We ran DFT (LDA) on a (010) slab of MgZnO2 (magnesium zinc oxide) (C2/m) (6.1 Å slab) and found that its EA is 4.40 eV. When neutral antisite Co on the Ta sublattice (Co_Ta) in Ta-W-Co-Cu compound TaWCo3Cu (R3m) (24 atoms per supercell) is calculated with DFT (LDA) (remark: doubtful), the net spin magnetic moment per cell is 2.925 μ_B. We ran MACE-MPA-0 (machine-learned potential) on vanadium incorporated on the Hf sublattice (site 1 of 3) in Hf3TaNb2N6 (hafnium tantalum niobium nitride) (P3m1) (substituted fraction x = 1/12) and found that its ΔE_sub is 1.89 eV. We ran DFT-HSE06 on GaAl3P3As (R3m) and found that its calculated Eg^dir is 2.715 eV. We ran DFT-r2SCAN on a freestanding sheet of Mo4S6SeTe and found that its me* is 0.48 m₀. When a neutral Mg vacancy defect (Vac_Mg) in rutile-type F2Mg ((001) biaxial strain ε = +1.5%, 24-atom cell, Mg-rich limit) is calculated with PET-OMat-S+D3(BJ) (machine-learned potential), the E_form is 12.87 eV. When a sheet of Sb2Se2Te (R3m) (2 layers) is calculated with r2SCAN+D3(BJ) (remark: doubtful), the valence band maximum below the vacuum level is 5.50 eV. We ran rev-vdW-DF2 on a freestanding sheet of HfS5SeZr (Pm) (2 layers thick) (remark: doubtful) and found that its EA is 5.08 eV. When a freestanding sheet of Bi4GeSnTe8 (C2/m) (2 layers thick) is calculated with HSE06@PBE, the calculated electronic band gap is 0.87 eV. When a neutral Ti vacancy defect (Vac_Ti) (site 2 of 2) in CN2Ti3 (Immm) (30 atoms per supercell) is calculated with DFT-PBEsol, the mean outward NN displacement Δr around the defect is 0.069 angstrom and the maximum displacement of a host atom from its unrelaxed position is 0.084 angstrom. We ran DFT (LDA) on a freestanding sheet of CdCl2-type Cl2Ni (R-3m) (3 layers thick) and found that its EA is 5.59 eV. When a sheet of Sb2S3 (Pnma) (3 layers) is calculated with DFT-PBE, the valence band maximum below the vacuum level is 5.54 eV. When a neutral Li vacancy defect (Vac_Li) (next to 3 Ge, 4 Hg, 4 Li and 3 Mg) in Li4MgHg2Ge (lithium magnesium mercury germanide) (R3m) (32 atoms per supercell) is calculated with DFT-PBE, the DOS near EF (about ±0.4 eV) is 0.266 states/eV per atom. When a (11-20) slab of SSeZn2 (R3m) (5.9 Å slab) is calculated with HSE06@PBE, the EA is 3.45 eV. We ran PBE+D3(BJ) on a freestanding sheet of In2S3 (indium sulfide) (R-3m) (2 layers thick) and found that its energy of cleavage is 0.35 J m⁻². When Br4Cs6I4KRb (C2/m) is calculated with r2SCAN+D3(BJ)-ATM (remark: doubtful: it includes the strain energy of another functional's geometry), the formation energy from the elements is -2.04 eV atom⁻¹. We ran DFT (LDA) on a (101) slab of LaFe2Ge2 (lanthanum iron germanide) (I4/mmm) (3.8 Å slab) (remark: doubtful: it includes the strain energy of another functional's geometry) and found that its specific surface energy is 1.82 J m⁻². When a neutral I vacancy defect (Vac_I) in CsI (cesium iodide) (Fm-3m) (32 atoms per supercell) is calculated with DFT-PBE, the net spin magnetic moment per cell is 0.922 μ_B and the highest spin moment of any atom is 0.156 μ_B. We ran DFT-PBE on Hg incorporated on the Ga sublattice (Hg_Ga) in In2GaAlN4 (indium gallium aluminum nitride) (I-4) (substituted fraction x = 1/4) and found that its unit cell dimension a is 4.796 angstrom, its unit-cell parameter c is 9.559 angstrom, its mean dopant–neighbour distance over the 4 closest atoms is 2.258 angstrom and its ΔV_atom/V_atom is 2.623 %. When a freestanding sheet of HfTaSn2S8 (hafnium tantalum tin sulfide) (P2/m) (1 monolayer) is calculated with PBE+D3(BJ), the work function φ is 5.67 eV. We ran optB88-vdW on HfZrC2 (hafnium zirconium carbide) (P-6m2) (remark: doubtful) and found that its DOS near EF (about ±0.4 eV) is 0.163 states/eV per atom. We ran PBE+D3(BJ) on a freestanding sheet of 1T-PtSe2 (P-3m1) (3 layers thick) and found that its average nearest-neighbor distance ⟨dNN⟩ is 2.521 angstrom, its thickness excluding van der Waals radii is 12.42 angstrom and its average layer-to-layer distance is 4.901 angstrom. We ran DFT-PBE on BaPbTi2O6 (I4mm) (remark: doubtful: it includes the strain energy of another functional's geometry) and found that its energy of mixing ΔE_mix (reference states: PbTiO3 and BaTiO3, both in space group P4mm) is 2.130 meV per atom. We ran HSE06@PBE on a (100) slab of B3NP2 (Imm2) (9.0 Å slab) and found that its valence band maximum below the vacuum level is 6.13 eV. When Ge incorporated on the Si sublattice (Ge_Si) in Ta2Si (tantalum silicide) (Ibam) (-1% (100) epitaxial strain, dopant fraction 1/8) is calculated with DFT (LDA), the unit cell dimension a is 6.032 angstrom, the cell length b is 6.171 angstrom, the unit-cell parameter c is 4.959 angstrom, the mean dopant–neighbour distance over the 10 closest atoms is 2.600 angstrom and the ΔV_atom/V_atom is 0.302 %. We ran DFT-PBEsol on C substituting for N (site 1 of 2) in beta-Si3N4 (P63/m) (3.12% C) and found that its net spin magnetic moment per cell is 1 μ_B and its highest spin moment of any atom is 0.347 μ_B. When Fe2SbAsS2 (Pc) is calculated with MACE-MPA-0 (machine-learned potential), the isotropic shear modulus μ (Hill approximation) is 89.45 GPa, the Young's modulus (Voigt–Reuss–Hill average) is 218.0 GPa, the Poisson's ratio (Voigt–Reuss–Hill average) is 0.218, the longitudinal acoustic velocity (polycrystalline average) is 6.105 km/s, the polycrystalline transverse sound velocity is 3.665 km/s and the elastic Debye temperature θD is 484.3 K. We ran DFT-PBEsol on CsKSnCl6 (F-43m) and found that its bulk modulus K is 12 GPa. We ran DFT (LDA) on TaNbC2 (tantalum niobium carbide) (R-3m) and found that its formation energy from the elements is -0.66 eV atom⁻¹. When Mg2MnB6 (magnesium manganese boride) (C2/m) is calculated with DFT-PBE, the formation energy from the elements is -0.15 eV atom⁻¹. We ran DFT-HSE06 on CSeTeTi2 (Cmcm) and found that its calculated electronic band gap is 0.00 eV. We ran MACE-MPA-0 (machine-learned potential) on a (100) slab of Ni-Au-In compound Ni3AuIn2 (I4mm) (7.8 Å slab) and found that its specific surface energy is 1.06 J m⁻².